Calculated properties

Q: What does DFT-PBEsol give for Ca5OSe4 (I4/mmm) (at 4 GPa)?
A: The mean atomic volume is 21.8 Å3/atom.

Task: estimate the DFT-PBEsol result for Ge2Si (P3m1, No. 156) (uniaxial strain ε = -0.75% along [11-20]).
Answer: mean atomic volume 21.8 Å3/atom

Task: estimate the PW91 result for InTe2 (P-3m1, No. 164) (biaxially strained by +2% in the (001) plane).
Answer: mean atomic volume 32.0 Å3/atom

Task: estimate the DFT-PBE result for Ge2Sb2Te5 (Cm) (-3% uniaxial strain along [001]).
Answer: mean atomic volume 31.6 Å3/atom

Task: estimate the DFT-r2SCAN result for In3AlN4 (C2/m, No. 12).
Answer: mean atomic volume 11.6 Å3/atom

Task: estimate the DFT-PBEsol result for PbSiAs2 (P3m1, No. 156).
Answer: mean atomic volume 26.6 Å3/atom

Q: What does DFT-r2SCAN give for Mg5Au (R32, No. 155)?
A: The mean atomic volume is 19.8 Å3/atom.

Q: What does DFT-PBEsol give for WTaSi4 (Cmme)?
A: The mean atomic volume is 13.8 Å3/atom.

Q: What does optB88-vdW give for Sn3SSe5 (P3m1, No. 156)?
A: The mean atomic volume is 26.7 Å3/atom.

Q: What does MACE-MPA-0 (machine-learned potential) give for BaCuNiAs2 (I-4m2, No. 119)?
A: The mean atomic volume is 20.9 Å3/atom.

Q: What does DFT-PBE give for In2Ga2AlP5 (R3m, No. 160) (P = 1.5 GPa)?
A: The mean atomic volume is 22.6 Å3/atom.

Q: What does DFT-PBE give for Y4ZrCo25 (Cmmm)?
A: The mean atomic volume is 13.6 Å3/atom.

Task: estimate the DFT-PBEsol result for MoW6Co (P-6m2, No. 187).
Answer: mean atomic volume 15.3 Å3/atom

Task: estimate the DFT-PBE result for Co2HfGa2 (I4/mmm).
Answer: mean atomic volume 14.8 Å3/atom

Q: What does DFT-r2SCAN give for YLuTa2O8 (C2, No. 5) (biaxially strained by -2.4% in the (001) plane)?
A: The mean atomic volume is 11.8 Å3/atom.

Q: What does DFT-PBEsol give for In6PAs5 (P3m1) (+1.2% biaxial strain in the (0001) plane)?
A: The mean atomic volume is 28.2 Å3/atom.